Calculated properties

r²SCAN+rVV10 run on α-cristobalite SiO₂(101) surface with 4.9 single silanol groups per nm², band of the Si-O stretch of O bonded to Hf and Si (mixed with the Hf-O stretch of O bonded to Hf and Si; one mode per cell) at the reacting site before the step O-HfBr3* + H2S → O-HfBr2(SH)* + HBr (earlier: HfBr4 binds at O-H and loses Br as HBr), lateral cell size 1.6 nm² finished: avg. bond length (stretching bonds) = 1.621 Å, bond-projected interatomic force constant in Cartesian coordinates = 22.9 eV/Å², weight of the assigned motion in the band = 53 %